DFT results

Q: What does r2SCAN+rVV10 give for ZnAl10O16 (R3m)?
A: The volume per atom is 9 Å³ per atom.

Q: What does r2SCAN+U give for CaMnSnO4 (Pnma, orthorhombic)?
A: The net spin moment is 0.0 μ_B/atom.

Q: What does DFT (r2SCAN) give for ScW2Al4 (I4/mmm)?
A: The mass density is 7.49 g/cm^3, the E_compound − E_competing phases is 18 meV per atom, the cohesive energy of the solid is 5.20 eV per atom and the DOS(EF) is 0.41 per eV per atom.

Task: estimate the HSE06 with spin-orbit coupling result for cubic K2SiH6 (Fm-3m).
Answer: difference between the direct and fundamental band gaps (HSE06+SOC) 0.48 eV and SOC-induced band gap narrowing (HSE06) 0.00 eV